Calculations on a Mg atom occupying a Ga lattice site paired with a Mg atom occupying a Ga lattice site in GaP (charge -1, spin 1/2, about C2v symmetry, nucleus: P with 2 Ga at 2.30 to 2.31 Å and 2 Mg at 2.49 to 2.50 Å, with the most spin) with r2SCAN on HSE06 geometries (remark: probably depends on the cell's size) yield a ∫(ρ↑ − ρ↓) dV over the atom's Voronoi cell of 0.250 electrons.
With LAK with a full core hole on r2SCAN geometries, we obtain for an O atom (of a hydroxyl; neighbours Ga at 1.88 Å (which has 4 O), Zn at 1.98 Å (4 O), Zn at 2.24 Å (5 O); H at 1.003 Å; 1.0 Å from the defect) at interstitial H (charge +1; as a hydroxyl; nearest metals Ga at 2.4 Å, Zn at 2.5 Å, Zn at 2.5 Å, Zn at 2.6 Å and Zn at 2.8 Å) in amorphous Ga-Zn oxide (Ga:Zn = 1:2) (remark: such values missed their lab check; a learned potential made the glass; includes a lasting rearrangement of the glass) an O K-edge absorption onset shift relative to the same atom without the defect of 2.03 eV and a centre-of-gravity shift of the O K-edge absorption spectrum with respect to the same atom in the defect-free cell of 1.02 eV.
With DFT-r2SCAN, we obtain for SiO2 (space group P41212) (α-cristobalite type, uniaxial-stress tension in the [100] direction, remaining stresses relaxed) a σ_true (tension, ε = 32.5%) of 44.2 GPa, a σ_true (tension, ε = 35%) of 47.7 GPa, a σ_true (tension, ε = 36.7%) of 49.8 GPa, a σ_true (tension, ε = 37.1%) of 50.1 GPa, a σ_true (tension, ε = 37.5%) of 49.9 GPa and a σ_true (tension, ε = 38.1%) of 48.7 GPa.
With DFT-r2SCAN, we obtain for Mg substituting for Si at the (114)[1-10] symmetric tilt grain boundary in C11b WSi2 (one solute atom per 0.82 nm²) (remark: not checked against measurements) a ΔW_sep per solute atom (Rice-Wang), solute at the most stable site of either fracture surface, negative for embrittlement of -0.93 eV, a work of separation with solute minus that without, per area (solute at the most stable site of either fracture surface) of -0.18 J/m² and a free-surface segregation energy ΔE_seg^FS in WSi2, relative to the solute on a substitutional bulk site, for the most stable site on either fracture surface (negative = segregation favored) of -1.24 eV.